Simulation summary

MoSSe (P3m1), -0.75% biaxial strain in the (0001) plane
functional: GFN1-xTB (tight binding)
remark: doubtful: it relaxed to a cell whose proportions differ from the given one's by over 8%
CBM effective mass: 0.81 m_0

SrTi2HfO6 (P4/mmm)
functional: PBE
remark: doubtful: it includes the strain energy of another functional's geometry
ΔHf: -2.7 eV per atom